Computed values

- TiN(111), with a full layer of NH in the places of the next N, etch step *Ti + *NH2 + HF(g) → *Ti-F + NH3(g) (HF turning NH2 into NH3; once the site has reacted with 1 HF), 0.93 nm² cell: RPBE//r2SCAN+rVV10 (remark: not checked against measurements; a better way to the gas may need less) desorption energy of the product molecule 0.11 eV
- otherwise clean Si(001)-2×1, reaction H* + H* → H2(g) (recombinative desorption) at facing atoms of two dimer rows (Ge-H and Ge-H), 2.36 nm² cell: r2SCAN+rVV10 (remark: not checked against measurements; a bare dimer is flat rather than buckled in some state; a state with two lone dangling bonds may have a lower, spin-polarized form; includes a rearrangement after desorption) desorption energy E_des (gaseous product) -0.45 eV
- stepped silicon (001)-(2×1) surface, nonrebonded SB edge structure, all other surface sites capped by H, reaction Si2H5* + H* → SiH2* + SiH4(g) (elimination from an adsorbed fragment; the group's SiH3 leaves with the other site's H) at two neighbouring atoms of a step's edge (Si-Si2H5 and Si-H), 4.73 nm² cell: HSE06-D3(BJ)//r2SCAN+rVV10 with a ωB97M-V cluster correction (remark: not checked against measurements; includes a rearrangement after desorption) desorption energy E_des (gaseous product) -1.21 eV
- otherwise clean Si(001)-2×1, with one C atom in the nearest like top site that isn't bonded to the site, reaction H* + H* → H2(g) (recombinative desorption) at neighbouring atoms of two dimers in one row (Si-H and Si-H), 2.36 nm² cell: HSE06-D3(BJ)//r2SCAN+rVV10 (remark: not checked against measurements; a bare dimer is flat rather than buckled in some state; a state with two lone dangling bonds may have a lower, spin-polarized form; includes a rearrangement after desorption) desorption energy E_des (gaseous product) -0.15 eV
- Ta(110) with 3.3×10¹⁴ F/cm² on its terrace, etch step *TaOF2 + *F → TaOF3(g) (the Ta is an adatom, and takes F from the terrace), 1.23 nm² cell: rev-vdW-DF2//r2SCAN+rVV10 (remark: not checked against measurements) desorption energy of the gaseous product from its lowest adsorbed form found 3.14 eV
- a-Si₃N₄ with 4.3 NH₂/nm² and 4.3 NH/nm², etch step (*N)3Si(NH2) + HF(g) + H2O(g) → (*N)2SiF(NH2) + *NH + H2O(g) (HF breaking the Si-N back bond, with H2O as the proton's relay), at the Si that starts bonded to N at 1.73, N at 1.73, N at 1.79 and N at 1.79 Å, whose 1.79 Å bond breaks, 1.16 nm² cell: rev-vdW-DF2//r2SCAN+rVV10 (remark: not checked against measurements; a better way to the gas may need less; its edge-sharing tetrahedra may be unusually reactive; one patch of a glass that a learned potential made; one site of one small amorphous model; the surface is metastable, as it has a lower form) desorption energy E_des of the volatile product 0.51 eV
- a-SiO₂ with 4.1 OH/nm², etch step (*O)2SiF2 + HF(g) + H2O(g) → (*O)SiF3 + *OH + H2O(g) (HF breaking the Si-O back bond, with H2O as the proton's relay), at a site where one Si atom starts bonded to F at 1.58, F at 1.58, O at 1.59, O at 1.61 Å, 1.45 nm² cell: r2SCAN+rVV10 (remark: not checked against measurements; a better way to the gas may need less; one patch of a glass that a learned potential made; one site of one small amorphous model; the reference surface relaxed to a lower form; the surface is metastable, as it has a lower form) desorption energy of the product molecule 0.76 eV
- Ge(100)-(2×1), with one OH and one H on each dimer, and every OH on the same side of the row, reaction O-H* + SiH3(NiPr2) → O-SiH3* + HNiPr2 (first ligand exchange), 1.28 nm² cell: HSE06-D3(BJ)//r2SCAN+rVV10 (remark: not checked against measurements; includes a rearrangement after desorption; the by-product is still bonded) desorption energy E_des (gaseous product) -0.11 eV